DFT results

Crystal, Symmetry, System, Method, Remark, Result, lab value
YAuTi2O6, Pmn21, -, PW91, -, hole effective mass mh* harmonically averaged over directions 3.394 m₀, -
zinc-blende ZnSe, F-43m, -1.2% uniaxial strain along [110], DFT-PBEsol, -, "hole effective mass mh* harmonically averaged over directions 0.218 m₀; energy difference ΔE with respect to the unstrained lattice 0.881 meV atom⁻¹; σ (uniaxial, tension positive) -0.973 GPa", "unstrained ZnSe (zincblende, F-43m): hole mass 0.6 m_e (300 K)"
AgScF4, R-3m, -, rSCAN, doubtful, hole effective mass mh* harmonically averaged over directions 5.106 m₀, -
Hf3Sn3N8, P-6, -, DFT-r2SCAN, doubtful, hole effective mass mh* harmonically averaged over directions 1.269 m₀, -
PbCd3S4, R3m, -, DFT-PBEsol, -, hole effective mass mh* harmonically averaged over directions 0.901 m₀, -
Sr2HfTiO6, Amm2, -2% biaxial strain in the (001) plane, DFT-PBE, doubtful, hole effective mass mh* harmonically averaged over directions 1.465 m₀, -
tetragonal Sn2PbBaO6, "P4/mmm, No. 123", -, DFT-PBEsol, doubtful, hole effective mass mh* harmonically averaged over directions 1.484 m₀, -
hexagonal ordered Ba0.5Sr0.5PtO3, "P-6m2, No. 187", -, optB88-vdW, -, hole effective mass mh* harmonically averaged over directions 1.822 m₀, -
MgZnO2, Cm, +4.5% uniaxial strain along [010], BLYP, -, hole effective mass mh* harmonically averaged over directions 1.049 m₀, -
rutile tin(IV) oxide, -, -, DFT-PBEsol, -, hole effective mass mh* harmonically averaged over directions 1.383 m₀, -
trigonal ordered WSe0.75Te1.25, "P3m1, No. 156", -, DFT (LDA), -, hole effective mass mh* harmonically averaged over directions 1.597 m₀, -
AlSb, F-43m, +1.2% biaxial strain in the (111) plane, PBE+D3(BJ), -, hole effective mass mh* harmonically averaged over directions 0.175 m₀; energy difference ΔE with respect to the unstrained lattice 3.162 meV atom⁻¹; average in-plane stress (tensile positive) 1.383 GPa, unstrained AlSb (F-43m): hole mass 0.4 m_e (mean value)